We ran r2SCAN meta-GGA on an O atom (bonded to 1 Ga and 2 Zn; 2.87 Å from the defect) at interstitial H (charge -1; as H on metal; nearest metals Ga at 1.5 Å, Ga at 2.3 Å, Zn at 2.5 Å, Zn at 3.0 Å and Ga at 3.1 Å) in amorphous In-Ga-Zn oxide (In:Ga:Zn = 1:1:4) (remark: such values missed their lab check; a learned potential made the glass; usually not the lowest form at this charge) and found that its oxygen-17 quadrupolar coupling C_Q is 3.61 MHz and its asymmetry η_Q of the quadrupole coupling tensor is 0.56.
When the reaction AlF* → Al* + F* on Al/Co-terminated CoAl(110) is calculated with harmonic transition-state theory on RPBE//rev-vdW-DF2, the log10 of the forward rate constant in s⁻¹ at 200 °C is -5.6, the log10 of the forward rate constant in s⁻¹ at 300 °C is -2.4, the log10 of the forward rate constant in s⁻¹ at 400 °C is -0.2, the log10 of the reverse rate constant in s⁻¹ at 300 °C, per site at unit coverages is 12.1 and the log10 of the probability of reaction per surface impingement from the gas at 300 °C is 0.0.
When a full inhibitor layer of benzotriazole (bound by benzotriazole → C6H4N3* + ½ H2) on bare TiN(100) (1.78 nm² cell, 5.0 molecules per nm²) is calculated with r²SCAN+rVV10 (remark: this method missed its lab check on layers' densities and losses; its electronic state is in doubt), the average energy change of the reaction per molecule is -2.02 eV and the ΔE_r of re-attaching the weakest-held molecule is -1.25 eV.
When the surface obtained by adsorbing 6.0 HF per nm² on bare a-InGaZnO4 (periodic surface cell, 1.16 nm² in area) is calculated with r²SCAN+rVV10 (remark: a rebuilt layer, which a real surface needn't reach; one patch of a glass that a learned potential made), the avg. Bader partial charge prior to modification, surface O binding 1 added H is -1.24 e, the final-state mean Bader charge of surface oxygen bonded to 1 added H is -1.25 e, the mean length of the intact back bonds to Ga, In, Zn before the modification (surface O bonded to 1 H of the added atoms) is 1.913 Å and the mean length of the intact back bonds to Ga, In, Zn after the modification (surface O bonded to 1 H of the added atoms) is 1.996 Å.
When the gas-phase reaction e + BH(CO) → CO⁺ + BH + 2e is calculated with PBE0-D3(BJ)//ωB97X-D3(BJ) (remark: not checked against measurements), the minimum energy thermochemically required for the reaction at 0 K is 16.58 eV.
We ran PBE0-D4//rev-vdW-DF2 on solid Co(acac)(tfac)2 (molecular crystal, P212121, Z = 4 (primitive cell)) (remark: the same calculation in rev-vdW-DF2 missed its lab check on differences between like compounds) and found that its ΔE_sub (static, no vibrations) is 118.8 kJ/mol, its enthalpy of sublimation at 298 K, estimated as the static sublimation energy minus 2RT is 113.9 kJ/mol and its D4 contribution to ΔE_sub (static) is 115.8 kJ/mol.
We ran r2SCAN meta-GGA on an In atom (bonded to 6 O; to 5 O without the defect; 3.85 Å from the defect) at an O vacancy holding one H (charge -1; as H on metal; the missing O was bonded to 3 In; nearest metals In at 2.1 Å, In at 2.2 Å, In at 2.3 Å, In at 2.6 Å and In at 3.6 Å) in amorphous indium gallium zinc oxide with an atomic ratio of In:Ga:Zn = 10:1:1 (remark: such values missed their lab check, which had only other elements; a learned potential made the glass; it may ionize in a larger cell; metals trap two of the electrons, and in HSE06 such forms are almost never as stable as charge +1) and found that its ¹¹⁵In NQCC (C_Q) is 194 MHz and its asymmetry η_Q of the quadrupole coupling tensor is 0.63.
When the dissociation of gas-phase SiF2ClBr⁺ into SiF2Cl⁺ and Br is calculated with ωB97M-V//ωB97X-D3(BJ) (remark: not checked against measurements), the E_diss at 0 K is 1.33 eV.
When the aluminum self-interstitial in vanadium trialuminide (Al3V) (I4/mmm, #139) (Al-Al dumbbell on the Al site, approximately along ⟨001⟩, D0_22 structure) is calculated with PBEsol + dilute-defect thermodynamics (remark: not checked against measurements), the effective defect formation energy E_f,eff from the local Arrhenius slope of concentration at 300 °C, stoichiometric compound is 4.99 eV, the Arrhenius formation energy at 300 °C in Al-rich material (0.2 at.% excess Al) is 4.57 eV and the Arrhenius formation energy at 300 °C in V-rich material (0.2 at.% excess V) is 5.31 eV.
We ran HSE06 ΔSCF on r²SCAN+rVV10 geometries on an O atom (in ClMoO2; bonded to Mo, and to Hf of the surface) of the adsorbed product of the step N-H* + MoO2Cl2 → N-MoO2Cl* + HCl on aminated (001) surface of monoclinic HfO2 with 3.8 bridging NH2 and 3.8 bridging OH groups per nm² (surface coverage 0.95 nm⁻²) (remark: not checked against measurements; the surface is metastable, as it has a lower form; the product may have lower forms) and found that its ΔE_B(O 1s) relative to Mo-bonded O in MoO2Cl2 gas is -3.64 eV.
When O adatom on Ru(0001) precovered with 9.8 O atoms per nm² (slab area 1.02 × 10⁻¹⁴ cm² per cell) is calculated with rev-vdW-DF2, the adsorbate net charge from Bader charge analysis is -0.76 e, the work function shift upon adsorption is 0.16 eV and the highest harmonic wavenumber of the adsorbate is 572 1/cm.
When a single gas-phase pair of neutral B and Os atoms (lowest state found, classical two-body scattering using the repulsive portion of V(R), COM collision energy) is calculated with scalar-relativistic r²SCAN (remark: not checked against measurements), the momentum-transfer cross section at 100 eV is 2.49 Å², the momentum-transfer cross section at 300 eV is 1.48 Å², the momentum-transfer cross section at 1000 eV is 0.721 Å² and the momentum-transfer cross section at 3000 eV is 0.330 Å².
We ran rev-vdW-DF2//PBE0-D3(BJ) on the gas-phase reaction Al(CH3)ClF → AlClF + CH3 (remark: not checked against measurements) and found that its reaction enthalpy at 298 K is 332.8 kJ/mol.
When oxygen in an interstitial position complexed with nitrogen in an interstitial position in 4H-carborundum (P6_3mc, #186) (lowest-energy configuration for each charge state) is calculated with HSE06 hybrid DFT (remark: not checked against measurements), the variation in defect formation energy with Fermi level at the top of the valence band, charge state +1, isotropic volume change of -1.5% is 384 meV, the variation in defect formation energy with Fermi level at the top of the valence band, charge state +1, isotropic volume change of +1.5% is -372 meV, the strain-induced shift in formation energy under -2% in-plane biaxial strain on (001), q = +1, E_F = E_VBM is 567 meV, the strain-induced shift in formation energy under +2% in-plane biaxial strain on (001), q = +1, E_F = E_VBM is -371 meV, the change in defect formation energy at -1% strain under uniaxial stress along [100] for charge state +1, most favorable orientation, Fermi level at the VBM is 73 meV and the change in defect formation energy at +1% strain under uniaxial stress along [100] for charge state +1, most favorable orientation, Fermi level at the VBM is -103 meV.
When interstitial Na in amorphous Zr2Al2O7 (E_F at midgap) is calculated with r²SCAN+rVV10 on r²SCAN geometries (remark: not checked against measurements; a learned potential made the glass), the charge state with the lowest formation energy is 1 e.
When a single gas-phase pair of neutral Br and Pt atoms (lowest state found, classical two-body scattering using the repulsive portion of V(R), COM collision energy) is calculated with scalar-relativistic r²SCAN (remark: not checked against measurements), the momentum-transfer cross section at 100 eV is 4.83 Å², the momentum-transfer cross section at 300 eV is 3.21 Å², the momentum-transfer cross section at 1000 eV is 1.84 Å² and the momentum-transfer cross section at 3000 eV is 1.02 Å².
We ran r²SCAN with HSE06 band edges on N on Ge's site in diamond-cubic Ge (Fd-3m) (in the growth that favours it most, with chemical potentials relative to the elements of -1.03 eV for N and 0 eV for Ge) (remark: an unsure finite-size correction; not checked against measurements) and found that its E_form at the VBM (q = -1) is 4.00 eV, its E_form at the VBM (q = -2) is 5.04 eV and its E_form at the VBM (q = -3) is 5.92 eV.
When F on O's site next to a vacancy of O in HfSiO4 (I41/amd) (in the lowest form on its migration path) is calculated with DFT (PBEsol) (remark: a rival form or path lies close; not checked against measurements), the lowest principal elastic dipole moment at charge +1 and E_F = E_v (positive sign: defect expands the lattice) is -8.5 eV, the elastic dipole tensor, middle principal component, q = +1, E_F at VBM, positive if the defect expands the lattice is -3.8 eV and the maximum eigenvalue of the elastic dipole tensor P_ij for q = +1 and E_F = E_VBM (positive = expansive) is -0.8 eV.
We ran PBEsol at r²SCAN's lattice on the silicon self-interstitial in β-trisilicon tetranitride (charge -2, Cs symmetry, atom: the defect's Si, with 2 N and 4 Si as neighbours) and found that its Einstein frequency along the stiffest axis (all other atoms fixed) is 403 1/cm.
We ran r²SCAN+rVV10 on the reaction [C4H10O3Si]H* + HfCl4 → [C4H10O3Si]HfCl3* + HCl at a full inhibitor layer of butyltrihydroxysilane (bound by Si(nBu)(OH)3 → SiC4H11O3* + ½ H2; 5.4 per nm²), less one molecule per cell, on pristine W(110) (1.48 nm² of surface per supercell) (remark: not checked against measurements; from a constrained structure, not a true saddle; the reference layer relaxed to a lower form) and found that its E_TS − E(separated reactants) is 0.16 eV and its E_TS − E_IS, with the adsorbed state as initial state (IS) is 0.57 eV.
We ran ωB97X-D3(BJ) on gaseous CF3COF⁻ (doublet, anion of: trifluoroacetyl fluoride) and found that its min. signed Hirshfeld charge on one F atom is -0.23 e, its maximum Hirshfeld atomic charge q_max(F) is -0.12 e, its min. signed Hirshfeld charge on one C atom is -0.10 e, its maximum Hirshfeld atomic charge q_max(C) is 0.14 e, its Hirshfeld partial charge on oxygen is -0.42 e and its lowest Hirshfeld spin population on a single F atom is 0.00.
When the reaction Al-O + NH3 → Al-NH2 + H-O of one molecule with one Al-O bond in a-Al2O3 (breaking one 1.88 Å bond, chosen for its low saddle-point energy, between an attacked Al with 5 O ligands and a leaving O linking 3 Al at 94° and 131° to the bond) is calculated with rev-vdW-DF2 on r²SCAN+rVV10 geometries (remark: barely checked against measurements; a learned potential made the glass; other bonds change too; probably about 0.2 eV too low, to judge by coupled cluster on molecules; the search is unsure in glasses with a metal; the attacked bond doesn't fully break), the saddle-point energy (isolated molecule + pristine glass taken as zero) is 0.61 eV.
When a substrate-free ZrO2 film with a thickness of 8 cation layers, cut parallel to the (101) plane of the polar Pca21 crystal (polar axis along c, under +1.5% biaxial strain, 1 OH⁻ adsorbed on the positive surface and 1 H⁺ on the negative surface per 38 Å² cell) is calculated with r²SCAN+rVV10 (remark: not checked against measurements), the interlayer spacing between cation layers 1 and 2 (numbered from the positively polarized surface) is 1.388 Å, the interlayer spacing between cation layers 2 and 3 (numbered from the positively polarized surface) is 1.972 Å, the interlayer spacing between cation layers 3 and 4 (numbered from the positively polarized surface) is 1.760 Å, the interlayer spacing between cation layers 4 and 5 (numbered from the positively polarized surface) is 1.839 Å, the interlayer spacing between cation layers 5 and 6 (numbered from the positively polarized surface) is 1.768 Å and the interlayer spacing between cation layers 6 and 7 (numbered from the positively polarized surface) is 1.912 Å.
We ran HSE06 (partly with r²SCAN force constants) + T-matrix and Boltzmann transport on the Al vacancy in aluminium antimonide (AlSb) (F-43m, #216) (charge state -3, free-carrier scattering neglected, defect concentration 1 × 10²⁰ cm⁻³) (remark: the same calculation in r2SCAN missed its lab check on dopants that give free carriers; the defect's scattering is probably a little low; the change in the bonds probably reaches beyond the atoms calculated; from a small supercell, whose images affect the defect strongly; a lower structure may have been missed; this charge state may not be the stable one) and found that its mean phonon relaxation rate due to defect scattering at 0.5 THz is 0.20 ns⁻¹, its mean phonon relaxation rate due to defect scattering at 1 THz is 4.5 ns⁻¹, its mean phonon relaxation rate due to defect scattering at 1.5 THz is 47 ns⁻¹, its mean phonon relaxation rate due to defect scattering at 2 THz is 91 ns⁻¹ and its mean phonon relaxation rate due to defect scattering at 3 THz is 73 ns⁻¹.
When substitutional Ni on the Si site at the (112)[1-10] symmetric tilt grain boundary of C11b MoSi2 (1.22 at/nm² of solute) is calculated with r2SCAN meta-GGA (remark: not checked against measurements), the segregation energy from the same sort of site in bulk MoSi2 (negative if bound) at the most stable site is -1.16 eV.
We ran HSE06 hybrid DFT on zinc in an interstitial position in diamond (carbon) (-1 charge state with 1 unpaired e⁻) (remark: from a small supercell, whose images affect the defect strongly) and found that its d_NN(Zn–C) is 1.74 Å, its bond-stretching force constant k between Zn and its nearest C neighbor is 29.7 eV/Å², its Zn–C distance to the 2nd nearest C atom is 1.76 Å, its bond-stretching force constant between zinc and its 2nd closest carbon atom is 22.5 eV/Å², its separation between zinc and its 3rd closest neighbouring carbon atom is 1.77 Å and its Zn–C bond-stretching force constant k (3rd closest C atom) is 26.1 eV/Å².
When an O atom (bonded to 4 In; to 3 In without the defect; 2.82 Å from the defect) at interstitial H (charge -1; as H on metal; nearest metals Zn at 1.7 Å, In at 2.3 Å, In at 2.4 Å, In at 2.5 Å and In at 3.0 Å) in amorphous indium gallium zinc oxide with an atomic ratio of In:Ga:Zn = 4:1:1 is calculated with HSE06 on r²SCAN geometries (remark: such values missed their lab check; a learned potential made the glass; usually not the lowest form at this charge; includes a lasting rearrangement of the glass), the oxygen-17 quadrupolar coupling C_Q is -3.30 MHz.
When the gas-phase ion-pair formation e⁻ + Pd(allyl)(OH) → Pd(allyl)⁺ + OH⁻ + e⁻ is calculated with r²SCAN-D4//ωB97X-D3(BJ) (remark: not checked against measurements), the minimum energy thermochemically required for the reaction at 0 K is 8.33 eV.
When BF3 adsorbed on Si(110), with one H on each top Si atom (coverage 0.80 per nm², intact) is calculated with rev-vdW-DF2//r²SCAN+rVV10 (remark: not checked against measurements), the ΔE_ads (negative means binding) is -0.16 eV.
We ran r²SCAN+rVV10 on the reaction [C4H11O2Si]* + Mo(CO)6 → [C4H11O2Si]Mo(CO)5* + CO at a full inhibitor layer of butyltrihydroxysilane (bound by Si(nBu)(OH)3 + H* → SiC4H11O2* + H2O; 2.8 per nm²) on a-SiO2 with an OH site density of 4.1 sites/nm² (1.45 nm² of surface per supercell) (remark: not checked against measurements; one patch of a glass that a learned potential made; the separated products may be too high; the slab has a lower form) and found that its ΔE_r for non-interacting reactants going to non-interacting products is 0.41 eV.
We ran scalar-relativistic Hartree-Fock on a single gas-phase pair of neutral Ne and Nb atoms (lowest-energy electronic solution found, vs. two non-interacting atoms) (remark: not checked against measurements) and found that its interatomic potential energy U(r) at r = 1.1 Å is 47.06 eV, its interatomic potential energy U(r) at r = 1.2 Å is 32.40 eV, its interatomic potential energy U(r) at r = 1.3 Å is 21.79 eV, its interatomic potential energy U(r) at r = 1.4 Å is 14.59 eV, its interatomic potential energy U(r) at r = 1.5 Å is 9.506 eV and its interatomic potential energy U(r) at r = 1.6 Å is 6.154 eV.
We ran r²SCAN+rVV10 on layered hexagonal GaN alloyed with Zn and Ta (8.33% and 4.17% of the cation sublattice, respectively), flat layers imposed (relaxed lattice parameters and positions (zero stress), one Ga42Zn4Ta2N48 SQS, no configurational averaging) and found that its average Bader charge of Ga is 1.70 e, its average Bader charge of Zn is 1.15 e, its average Bader charge of Ta is 2.55 e and its average Bader charge of N is -1.69 e.